{"compound": "Yb₂RuH₆", "space_group": "Fm3̄m", "method": "r2SCAN+rVV10", "computed E_gap [eV]": 0.00}